Calculations on the 119Sn Mössbauer spectrum of SrGa₂Sn₂ in No. 139 with r²SCAN yield a Sn Mössbauer shift δ (w.r.t. CaSnO₃ or SnO₂) of 2.37 mm/s, an electric quadrupole splitting at the tin nucleus of 1.40 mm/s, a V_zz(Sn) of -16.9 ×10²¹ V/m² and an asymmetry parameter of the electric field gradient at Sn of 0.00.

With r²SCAN, we obtain for the 119Sn Mössbauer spectrum of Sc2Rh5SnB2 in P4/mbm a Sn Mössbauer shift δ (w.r.t. CaSnO₃ or SnO₂) of 1.33 mm/s, an electric quadrupole splitting at the tin nucleus of -0.88 mm/s, a V_zz(Sn) of 10.6 ×10²¹ V/m² and an asymmetry parameter of the electric field gradient at Sn of 0.00.

With r²SCAN, we obtain for the 119Sn Mössbauer spectrum of SrMgPdSn₂ in No. 119 a Sn Mössbauer shift δ (w.r.t. CaSnO₃ or SnO₂) of 1.87 mm/s, an electric quadrupole splitting at the tin nucleus of 0.94 mm/s, a V_zz(Sn) of -10.9 ×10²¹ V/m² and an asymmetry parameter of the electric field gradient at Sn of 0.49.

Calculations on the 119Sn Mössbauer spectrum of Y₂Cu₂SnGe in No. 156 with r²SCAN yield a Sn Mössbauer shift δ (w.r.t. CaSnO₃ or SnO₂) of 1.67 mm/s, an electric quadrupole splitting at the tin nucleus of -0.69 mm/s, a V_zz(Sn) of 8.38 ×10²¹ V/m² and an asymmetry parameter of the electric field gradient at Sn of 0.00.